Computed values

[DFT (r2SCAN)] TiSi (titanium silicide) in Cmmm, orthorhombic (remark: doubtful: it includes the strain energy of another functional's geometry): ΔHf = -0.53 eV atom⁻¹; vs lab value: TiSi (orthorhombic, Pnma): formation enthalpy -39.2 kcal/mol